| formula | symmetry | system | method | remark | surface energy per unit area [J m-2] | measured |
|---|---|---|---|---|---|---|
| WRuO4 | Cmmm | (100) surface, 6.8 Å film | DFT (PBEsol) | - | 1.3 | - |
| 2H-aluminum nitride | - | (11-20) facet, 9.4 Å film | r2SCAN meta-GGA | doubtful: it includes the strain energy of another functional's geometry | 2.5 | - |
| GeSb | Fm-3m | (001) surface, 11.4 Å film | optB88-vdW | doubtful: it includes the strain energy of another functional's geometry | 0.3 | - |
| CuGaAl | F-43m, cubic | (110) facet, 12.2 Å film | PET-OMat-S (machine-learned potential) | - | 1.1 | - |
| In2Ga3P5 | Cm, monoclinic | (010) facet, 6.0 Å film | r2SCAN meta-GGA | doubtful: it includes the strain energy of another functional's geometry | 0.8 | - |
| hexagonal niobium disilicide | - | (0001) facet, 10.9 Å film | DFT-LDA | doubtful: it includes the strain energy of another functional's geometry | 2.6 | - |
| β-Si3N4 | P63/m | (0001) surface, 7.3 Å film | SevenNet-l3i5 (machine-learned potential) | - | 2.7 | Si3N4 (phase not stated): mean surface energy = 1.8 J/m² (clean powder surface) |
| RhPd | P4/mmm, tetragonal | (110) facet, 5.8 Å film | DFT (PBEsol) | - | 2.3 | - |
| HfTiN | Cmmm | (100) surface, 7.0 Å film | SevenNet-0 (machine-learned potential) | - | 1.7 | - |
| Sc5InN6 | C2/m, monoclinic | (100) facet, 20.5 Å film | PET-OMAD-S+D3(BJ) (machine-learned potential) | - | 2.0 | - |
| SnGeO4 | P-421m, tetragonal | (001) facet, 6.1 Å film | AM05 | doubtful: it includes the strain energy of another functional's geometry | 1.0 | - |
| C54 titanium disilicide | - | (010) facet, 10.2 Å film | DFT-LDA | - | 2.3 | - |
| ZrGe | Pnma | (010) surface, 7.9 Å film | DFT (PBE) | - | 1.5 | - |
| PdTeSe | P21/c, monoclinic | (010) facet, 6.4 Å film | r2SCAN meta-GGA | doubtful: it includes the strain energy of another functional's geometry | 0.4 | - |
| L11 PtAg | R-3m, rhombohedral | (11-20) facet, 6.9 Å film | EAM (force field) | - | 1.8 | - |
| polar orthorhombic zirconia | - | (100) facet, 10.6 Å film | revPBE | doubtful: it includes the strain energy of another functional's geometry | 1.0 | ZrO2 (amorphous): mean surface energy = 0.7 J/m² (surface enthalpy, derived from calorimetric data) |